Computed values

SnIn2Au6 [C2/m] was studied in PET-OMat-S (machine-learned potential), where its lowest ω_opt(Γ) (< 0 if imaginary) equals 13.82 1/cm.
Within PBEsol, Zn5AuCa6 [Cmmm] is found to have a lowest ω_opt(Γ) (< 0 if imaginary) of 41.24 1/cm.
Within PBEsol, RuLiO3 [R-3c] is found to have a lowest ω_opt(Γ) (< 0 if imaginary) of -159.5 1/cm.
Within MACE-MPA-0 (machine-learned potential), AlCuAg [I4mm] is found to have a lowest ω_opt(Γ) (< 0 if imaginary) of 123.8 1/cm.
In8TeS2Se5 [Pm] was studied in MACE-MPA-0+D3(BJ) (machine-learned potential), where its lowest ω_opt(Γ) (< 0 if imaginary) equals 35.44 1/cm.
Within PET-OMat-S (machine-learned potential), BiAgMg [F-43m] is found to have a lowest ω_opt(Γ) (< 0 if imaginary) of 106.9 1/cm.
Within PET-OMat-S+D3(BJ) (machine-learned potential), Ca5SrSe6 [C2/m] is found to have a lowest ω_opt(Γ) (< 0 if imaginary) of 97.64 1/cm.
Ga2Ca2Sr [P4/mbm] was studied in PBEsol, where its lowest ω_opt(Γ) (< 0 if imaginary) equals 59.34 1/cm.
AuLaO [R-3m] was studied in PBEsol, where its lowest ω_opt(Γ) (< 0 if imaginary) equals 67.50 1/cm.
Pd8Ta [I4/mmm] was studied in EAM (force field), where its lowest ω_opt(Γ) (< 0 if imaginary) equals 99.06 1/cm.
Within PBEsol, Nb5S4 [I4/m] is found to have a lowest ω_opt(Γ) (< 0 if imaginary) of 144.4 1/cm.
Within rVV10, V2BaF12 [P1] is found to have a lowest ω_opt(Γ) (< 0 if imaginary) of 42.04 1/cm.
Within PET-MAD-S 1.6 (machine-learned potential), AuAsTe [C2/m] is found to have a lowest ω_opt(Γ) (< 0 if imaginary) of -74.86 1/cm.
Within PET-OMat-S (machine-learned potential), SnNbTi2 [Ama2] is found to have a lowest ω_opt(Γ) (< 0 if imaginary) of 83.76 1/cm.
AgBS2 [P2_1] was studied in PET-OMat-S (machine-learned potential), where its lowest ω_opt(Γ) (< 0 if imaginary) equals 35.27 1/cm.
Within PBEsol, HgCd2Mg2Te5 [Imm2] is found to have a lowest ω_opt(Γ) (< 0 if imaginary) of 22.55 1/cm.